At the r2SCAN level, orthorhombic MoTi in Cmmm shows an avg. Bader charge (Ti) of 0.92 e and an avg. Bader charge (Mo) of -0.92 e.
According to r2SCAN, monoclinic Ag₂Mg₅ in C2/c has an avg. Bader charge (Mg) of 1.31 e and an avg. Bader charge (Ag) of -3.27 e.
According to r2SCAN, CsPaMoO6 in Imma has an avg. Bader charge (Cs) of 0.92 e, an avg. Bader charge (Pa) of 3.01 e, an avg. Bader charge (Mo) of 2.94 e and an avg. Bader charge (O) of -1.14 e.
According to r²SCAN+U+rVV10, monoclinic Mn₅Ca₃Cl₁₆ in Cm has an avg. Bader charge (Ca) of 1.58 e, an avg. Bader charge (Mn) of 1.46 e and an avg. Bader charge (Cl) of -0.75 e.